Calculated properties

formula, case, functional, remark, "log₁₀(r(oxidised Co)/r(SiO2)), T = 250 °C", "log₁₀(r(oxidised Co)/r(SiO2)), T = 350 °C"
"wurtzite CoO(0001) (5.7 bridging OH/nm²) as oxidised cobalt, relative to amorphous SiO2 (4.1 OH/nm²)", "initial uptake of bis(acetylacetonato)dicarbonylruthenium with no inhibitor, precursor pressure of 10 Pa", transition-state theory on HSE06-D3(BJ)//r2SCAN+rVV10 (no better than guessing on published processes), "r2SCAN+rVV10 missed its lab check on sticking probabilities; first steps on ideal surfaces, not a film's selectivity; one patch of a glass that a learned potential made; the slab has a lower form; this approach missed its lab check on selectivity; uptake on SiO2 is rough; uptake on oxidised Co may be too low", 2.3, 0.4